Calculated properties

1. free-standing (101) slab of tetragonal (P42/nmc) HfO2 with 6 cation layers, planes indexed in a 3.6 Å × 3.6 Å × 5.2 Å cell, no surface passivation, 2 substitutional Lu (Hf site, 2nd cation layer) and 1 vacant O site per 45 Å² cell: LDA on r2SCAN+rVV10 geometries (remark: not checked against measurements; the doped film is only metastable) solution energy (taking up bixbyite Lu2O3 and giving off monoclinic HfO2) -0.589 eV per Lu, doping-induced shift of the dopant-side vacuum level relative to the far-side vacuum level -0.93 eV